Simulation summary

At the r²SCAN+rVV10 level, CoAl2Se4 (R-3m, No. 166) shows an average Co Bader charge of 0.89 e, an average Al Bader charge of 2.19 e and an average Se Bader charge of -1.32 e.
According to r²SCAN+rVV10 shifted to the HSE06 gap, InCmBr6 (C2, No. 5) has an absorption threshold for vertical transitions at α = 1 μm⁻¹ of 3.73 eV, a calculated absorption onset energy minus bandgap of 0.17 eV, an absorption threshold for vertical transitions at α = 10 μm⁻¹ of 4.14 eV, an α at 589 nm (direct transitions only) of 0.00 per μm and an ideal solar cell efficiency η (thickness L = 0.5 μm, direct absorption) of 0.6 %.
According to r²SCAN+U+rVV10, PbInVCl6 (P312) has a number of 3d electrons per vanadium atom in filled states of 3.4, a vanadium 3d band centre (filled states only, valence band top at zero) of -2.47 eV, a number of 3p electrons per chlorine atom in filled states of 5.4 and a chlorine 3p band centre (filled states only, valence band top at zero) of -3.05 eV.
According to r²SCAN, L21 GdCu2In has a number of 5d electrons per gadolinium atom in filled states of 2.6, a mean energy of the filled gadolinium 5d states measured from the Fermi level of -2.29 eV, a number of 4f electrons per gadolinium atom in filled states of 7.0, a mean energy of the filled gadolinium 4f states measured from the Fermi level of -5.00 eV, a number of 3d electrons per copper atom in filled states of 9.7 and a mean energy of the filled copper 3d states measured from the Fermi level of -2.94 eV.
At the r²SCAN level, Ba3Pt8Sn (R3m, No. 160) shows a distance between nearest platinum atoms of 2.72 Å, a Pt–Sn nearest-neighbor distance of 2.82 Å and a Ba–Pt nearest-neighbor distance of 3.17 Å.
According to r²SCAN, CsAgP2O6 (P21/c, No. 14) has a volume per atom of 16.5 Å3/atom.
According to r²SCAN, CaPt5Sn2 (Immm, No. 71) has a Ca 3d projected DOS at the Fermi level (states/eV per Ca atom) of 0.26, a Pt 5d projected DOS at the Fermi level (states/eV per Pt atom) of 0.28, a Sn 5s projected DOS at the Fermi level (states/eV per Sn atom) of 0.053 and a Sn 5p projected DOS at the Fermi level (states/eV per Sn atom) of 0.33.
According to r²SCAN, Zr6ZnN (P-1, No. 2) has a mean imaginary dielectric constant ε₂ due to interband transitions at wavelengths of 800 to 2500 nm of 41.